orthorhombic Pb4IF7 in No. 63; r2SCAN shifted to the HSE06 gap + SOC; long-wavelength limit of the optical refractive index n∞ 2.05; high-frequency relative permittivity 4.22; real part of the complex refractive index at 589 nm 2.14; double refraction at long wavelengths 0.055; birefringence Δn at 589 nm 0.077; Abbe number 16